Computed values

Q: What does r2SCAN give for YCaC4 (space group I41/amd)?
A: The reflectance contrast between polarisations at 633 nm is 8 points, the ⟨ε2^inter⟩ (λ = 800–2500 nm) is 15.4, the average C_abs/V of a small sphere in water (λ = 700–1350 nm) is 34.1 μm² per μm³ and the average C_abs/V of a small sphere in water (λ = 400–700 nm) is 25.4 μm² per μm³.